First-principles data

Cu7O3 (Pmmm)
functional: r2SCAN
mass per unit volume: 7.42 g/cm^3
E_compound − E_competing phases: 31 meV atom⁻¹
cohesive energy per atom: 4.01 eV per atom
DOS at the Fermi level: 0.17 per eV per atom

Mg2TaO4 (P2, no. 3), no spin
functional: r2SCAN
atomic volume: 11.3 A^3/atom

ordered GeSe0.5S0.5 (P3m1, no. 156)
functional: rev-vdW-DF2
mass per unit volume: 4.28 g/cm^3

NaTcO(AsO4) (Pnma, no. 62)
functional: r2SCAN
atomic volume: 12.7 A^3/atom

Li4MnTe3 (P-3m1)
functional: r²SCAN+rVV10, by a search for non-collinear orders
total magnetic moment allowing for noncollinear order: 0.00 μB per formula unit

FeV2O4 (Fd-3m)
functional: r²SCAN+U+rVV10
E(trial's own order) − E(lowest order found, collinear or not): 5.4 meV per magnetic atom
non-collinear energy gain ΔE at fixed cell and atomic positions: 3.9 meV per magnetic atom
angle between the closest noncollinear magnetic moments: 114 degrees
E(lowest collinear) − E(noncollinear): 5.4 meV per magnetic atom
energy gain of noncoplanar order over the lowest coplanar or collinear state: 0.0 meV per magnetic atom
EFM − E_min (minimum over collinear and non-collinear orders): 51 meV per magnetic atom

NaLiCdSiSe4 (Pc)
functional: QSGW with the vertex
vertex-corrected QSGW band gap: 4.09 eV
Eg^dir (QSGW + vertex): 4.23 eV

Cu3SnO5 (P1, no. 1)
functional: r²SCAN+rVV10
maximum atomic magnetic moment μ_max: 0.69 Bohr magnetons
magnetisation μ0M: 0.00 T
lowest energy among non-FM spin configurations, referenced to FM: -19 meV per magnetic atom

TaNi4CuZn2Al2 (R-3m)
functional: r2SCAN
formation energy: -0.38 eV per atom

InGaIrS5 (Cm, no. 8), no spin
functional: r²SCAN+rVV10
mass per unit volume: 5.71 g/cm^3
cohesive energy per atom: 4.14 eV per atom

LiBr (F-43m), (331) surface
functional: r2SCAN
specific surface energy: 0.33 J/m2

Zr2SnSe6 (P-31m, no. 162)
functional: HSE06
computed lowest direct bandgap: 0.83 eV
computed band gap with SOC: 0.34 eV

MgGeAs2 (magnesium germanium arsenide) (P4_12_12, no. 92)
functional: r²SCAN+rVV10
mass per unit volume: 4.01 g/cm^3
E_compound − E_competing phases: 90 meV atom⁻¹
cohesive energy per atom: 3.27 eV per atom

ScTaCo6 (Fm-3m)
functional: r2SCAN
net magnetic moment μ: 0.70 Bohr magnetons per atom

PtTi2O6 (Pnnm, no. 58)
functional: r2SCAN
atomic volume: 10.6 A^3/atom

CaCr6Sn (R-3, no. 148)
functional: r2SCAN
atomic volume: 18.0 A^3/atom

VNiSb (F-43m), (110) surface
functional: r²SCAN+rVV10
specific surface energy: 1.43 J/m2

CaMn3Pt2 (P6/mmm)
functional: r2SCAN
formation energy: -0.58 eV per atom

Ga2TaO3 (P-1, no. 2)
functional: r2SCAN
computed bandgap energy: 0.00 eV

CoPd5Ge3 (Pmm2, no. 25), double counting: fixed, bands: r2scan, kelvin: 600
functional: r²SCAN+DMFT at 600 K with a fixed double counting
magnetic-ion PDOS normalized to the total DOS at the poorer DMFT gap edge (0 when the gap is absent or determined by a wide band): 0.00 %

Nb6NiAl (Pm-3, no. 200)
functional: r2SCAN
shear modulus μ: 77 GPa
tensile modulus: 202 GPa

Sr2BiAlO5 (P2_1, no. 4)
functional: r2SCAN
mass per unit volume: 5.74 g/cm^3
cohesive energy per atom: 5.28 eV per atom

Zr11VO24 (P1, no. 1)
functional: r²SCAN+U
mass per unit volume: 5.67 g/cm^3
E_compound − E_competing phases: 21 meV atom⁻¹

Nb7Fe4Ge2 (C2/m, no. 12)
functional: r2SCAN
maximum atomic magnetic moment μ_max: 2.22 Bohr magnetons
magnetisation μ0M: 0.00 T
absolute DOS spin polarization at EF: 0.00 %
lowest energy among non-FM spin configurations, referenced to FM: -22 meV per magnetic atom